Simulation summary

Formula; Case; Theory; Remark; Isotropic ¹⁷⁷Hf hyperfine coupling a [MHz]; Axial ¹⁷⁷Hf hyperfine coupling b (A∥ = a + 2b) [MHz]
monoclinic HfO2; Y(Hf)–C(O) pair, charge +2, spin 1/2, on the O site with 3 Hf at a mean 2.08 Å, about C1 symmetry, nucleus: Hf with 6 O at 2.06 to 2.22 Å and 1 C at 2.30 Å, 2.3 Å from the atom with the most spin; DD-PBE0 on HSE06 geometries; the isotropic part lacks core polarization; 39.3; 11.7